Computed values

r2SCAN run on CoCO3 in R-3c finished: shear modulus = 61 GPa, Young's modulus of elasticity = 158 GPa
r2SCAN run on Pt2Bi3 in P6_3/mmc finished: shear modulus = 22 GPa, Young's modulus of elasticity = 63 GPa
r2SCAN run on CoGa8Sn7F40 in C2 finished: shear modulus = 19 GPa, Young's modulus of elasticity = 45 GPa
r2SCAN run on MgNb2O6 in C2/m finished: shear modulus = 50 GPa, Young's modulus of elasticity = 132 GPa